amorphous Ge0.7Si0.3O2 on GaN by r2SCAN meta-GGA (remark: a learned potential made the glass) → gate insulator density ρ_ins 3.104 g/cm3, ε_∞ of the gate dielectric 2.358
a-Ta0.7Si0.3O1.71N0.43–4H-SiC interface by r2SCAN meta-GGA (remark: a learned potential made the glass) → gate insulator density ρ_ins 6.094 g/cm3, ε_∞ of the gate dielectric 3.950
a-B0.7La0.3O1.5–single-layer tungsten diselenide interface by r2SCAN meta-GGA (remark: a learned potential made the glass; this method failed its lab check) → gate insulator density ρ_ins 3.626 g/cm3, ε_∞ of the gate dielectric 2.807
a-Sc2Zr2O7–gallium nitride interface by r2SCAN meta-GGA (remark: a learned potential made the glass) → gate insulator density ρ_ins 4.495 g/cm3, ε_∞ of the gate dielectric 4.318